DFT results

KFeO3 (R-3) | r2SCAN | enthalpy of formation: -1.5 eV atom⁻¹
Al3RuSc2 (P63/mmc, no. 194) | r2SCAN (remark: the magnetic order is undecided) | magnetic moment per atom: 0.1 μB per atom
PbFCl-type BaHCl | HSE06 | magnetic moment per atom: 0.0 μB per atom
In4Pt4Ca3 (I-43m, no. 217) | r2SCAN | ρ: 8.46 g/cm3 | E_compound − E_competing phases: 170 meV/atom | cohesive energy: 4.23 eV atom⁻¹ | DOS at the Fermi level: 0.31 per eV per atom
double perovskite WFeCa2O6 | r2SCAN (remark: the magnetic order is undecided) | highest magnetic moment on any atom: 3.50 μ_B | magnetisation μ_0M: 0.40 T | absolute DOS spin polarization at E_F: 100 % | energy gain of the FM state over the most stable alternative spin configuration: 3 meV per magnetic atom
Au7Pd7Tb2 (P222, no. 16) | r2SCAN | enthalpy of formation: -0.5 eV atom⁻¹
CaBrCl (Cmmm) | PBE | enthalpy of formation: -2.2 eV atom⁻¹
Rb2Mg2AsP (P4mm) | HSE06 | calculated electronic band gap: 2.1 eV